interstitial H near the interface of SiO2 on relaxed Si0.25Ge0.75(001), z = 8.7 Å into Si0.25Ge0.75 from interface 1, at charge +1 1 Ge and 1 Si neighbours, at charge -1 1 Si neighbours / TASK (remark: one site in one model; its depth differs with its charge; the same calculation in HSE06 missed its lab check) / energy of the +1/-1 transition level relative to the valence-band edge of Si0.25Ge0.75 0.34 eV